Task: estimate the r²SCAN result for monoclinic YScLi₂Se₄ [P2/m].
Answer: ⟨d⟩ from the Sc site to its 6 NNs 2.741 Å